Calculated properties

hexagonal YAlB4 (11-24) surface (space group P6/mmm, no. 191) by DFT-r2SCAN -> workfunction 3.5 eV